Calculated properties

LDA run on CdZn4Se3Te2 (Cm) finished: mean electron mass = 0.06 electron masses
WC run on Ba3SeO6 (R-3) finished: mean electron mass = 0.57 electron masses
HSE06+D3(BJ) run on C7H8N4Se (P21) (remark: doubtful) finished: mean electron mass = 5.47 electron masses
MS-PBEl run on SrBi2O6 (P-31m), at 7.5 GPa finished: mean electron mass = 0.40 electron masses
rVV10 run on CO2-III (Cmce) finished: mean electron mass = 0.71 electron masses
optB88-vdW run on C6H7N3O3 (P2_1/c), biaxially strained by +1.6% in the (001) plane (remark: doubtful) finished: mean electron mass = 5.78 electron masses
GGA-PBEsol run on Pb2Cd2S3Se (R3m), at the lattice parameters of Pb2Zn2S3Se (remark: doubtful) finished: mean electron mass = 0.21 electron masses
vdW-DF3-opt2 run on KAgGe2H6 (Pm) (remark: doubtful: it relaxed to a cell whose proportions differ from the given one's by over 8%) finished: mean electron mass = 0.79 electron masses
r²SCAN run on Sr2CdH6 (P-3m1), at the lattice parameters of Sr2MgH6 finished: mean electron mass = 0.35 electron masses
GGA-PBEsol run on Mg2GeSn3O6 (Cm), at the lattice parameters of Mg2CdSn3O6 finished: mean electron mass = 0.67 electron masses
LDA run on SiGe (P3m1) finished: mean electron mass = 0.27 electron masses
r²SCAN+rVV10 run on PbS (Cmcm) finished: mean electron mass = 0.24 electron masses [expt.: PbS (halite, Fm-3m): electron mass = 0.16 m_e (density-of-states)]